We ran DFT (r2SCAN) on a Zn atom (bonded to 4 O; 3.70 Å from the defect) at an O vacancy holding one H (charge -1; as H on metal; the missing O was bonded to 1 Ga and 2 Zn; nearest metals Zn at 1.6 Å, Ga at 1.7 Å, Zn at 2.1 Å, Zn at 2.8 Å and Zn at 3.7 Å) in underdense amorphous InGaZnO4 of density 5.24 g/cm³ (remark: such values missed their lab check; a learned potential made the glass; it may ionize in a larger cell; metals trap two of the electrons, and in HSE06 such forms are almost never as stable as charge +1) and found that its quadrupole coupling C_Q of ⁶⁷Zn is 24.3 MHz and its field-gradient asymmetry η is 0.44.